First-principles data

DFT-LDA predicts that TaAu₃Te₄ (space group P4̄3m) has an electron effective mass of 0.26 electron masses. HISS+SOC gives Zn₃PbSe₄ (space group P4̄3m) an electron effective mass of 0.26 electron masses. DFT (PBEsol) gives Al₂Cs₂As₂S (space group C2/m) (remark: doubtful: two programs disagree under PBEsol) an electron effective mass of 0.35 electron masses. r2SCAN meta-GGA predicts that BiNbLu₂O₈ (space group C2) has an electron effective mass of 1.31 electron masses. DFT (PBEsol) gives MgPbSe2 (space group Pmn21) an electron effective mass of 0.43 electron masses. HSE06 hybrid DFT gives GaMg₂CuS₄ (space group I4̄) an electron effective mass of 0.25 electron masses. GAM gives Mg₂SiTe₄ (space group I4̄2m) an electron effective mass of 0.82 electron masses. DFT (PBEsol) gives Cs₂SN₂ (space group R3̄m) an electron effective mass of 0.97 electron masses. DFT-LDA gives CdZn₂Te₃ (space group Cmc2₁) an electron effective mass of 0.08 electron masses. vdW-DF-cx gives Sr₂SCl₂ (space group R3̄m) an electron effective mass of 0.70 electron masses. r²SCAN+rVV10 predicts that MoMgO₄ (space group Cmcm) has an electron effective mass of 3.13 electron masses. HLE17 predicts that VTlBa₂O₆ (space group I4/m) has an electron effective mass of 0.34 electron masses.